DFT results

crystal  symmetry  theory  remark  longitudinal wave speed c$_{L}$ in a polycrystal [km s⁻¹]  v$_{t}$ (polycrystal) [km s⁻¹]  Debye characteristic temperature from elastic data [K]  expt.
HfTaGe  Fmmm  GGA-PBEsol  -  4.863  2.854  362.9  -
Ti$_{3}$Zn$_{2}$CuGa$_{6}$  C2/m  GGA-PBEsol  -  5.608  3.307  448.4  -
Y$_{2}$PdPtAu$_{2}$Ag$_{2}$  C222  GGA-PBEsol  -  3.925  1.917  244.0  -
half-Heusler HfIrBi  -  LDA  -  4.016  2.033  245.4  -
ordered GaAs$_{0.75}$P$_{0.25}$  Cm  r²SCAN  -  5.305  3.124  367.4  -
Hf$_{2}$FeCu  Fm-3m  PET-OMat-S (machine-learned potential)  -  4.064  1.898  251.9  -
HfTaPd10  C2/m  GGA-PBEsol  -  4.920  2.508  339.0  -
ordered Cd$_{0.75}$Hg$_{0.25}$SbAs$_{0.5}$P$_{0.5}$  Cm  GGA-PBEsol  -  2.947  1.451  169.2  -
InAl$_{2}$As$_{3}$  Pmn2$_{1}$  GGA-PBEsol  -  5.036  2.799  319.4  -
Ti$_{3}$NbRu  R3m  GGA-PBEsol  -  5.854  2.972  396.6  -
ordered Hf$_{2}$Zr$_{0.5}$Ti$_{0.5}$N$_{2}$  P2/m  GGA-PBEsol  -  5.786  3.354  467.7  -
Ti$_{2}$TaGe  Fm-3m  MACE-MPA-0 (machine-learned potential)  -  5.307  2.403  323.2  -
Mg$_{4}$Cu$_{3}$AgAl$_{4}$  P2/m  GGA-PBEsol  -  5.999  3.465  453.5  -
ordered Pd$_{4}$AuAl$_{0.5}$In$_{0.5}$  P-1  GGA-PBEsol  -  4.426  1.933  262.2  -
CdMgZnSSe$_{2}$  Cc  GGA-PBEsol  -  4.324  2.092  241.8  -
rock-salt SnTe  -  LDA  -  3.781  2.232  236.0  longitudinal speed of sound 3250 m/s (ultrasonic pulse echo), transverse speed of sound 1838 m/s, Debye temperature 150 K (rock salt, 300 K)
Ca$_{3}$Y$_{2}$ScPt$_{6}$  C2  GGA-PBEsol  -  3.641  1.797  217.3  -
half-Heusler ScPtSb  -  PET-OMAD-S (machine-learned potential)  -  4.354  2.359  284.2  -
Ta$_{6}$PtAg  Pm-3  PET-OMAD-S (machine-learned potential)  -  4.321  2.204  285.4  -
La$_{3}$GaO  Pm-3m  SevenNet-l3i5 (machine-learned potential)  -  3.636  1.689  191.8  -
Hf3Ta3Sn2  R32  GGA-PBEsol  -  3.526  1.345  168.5  -
Rb2SiH6  Fm-3m  PET-OMAD-S (machine-learned potential)  -  3.373  1.925  262.8  -
ReMo$_{2}$Mn  F-43m  MACE-MPA-0 (machine-learned potential)  not the ground state  5.638  2.973  404.4  -
Mn5Pt  Cmmm  GGA-PBEsol  doubtful  5.722  3.475  502.8  -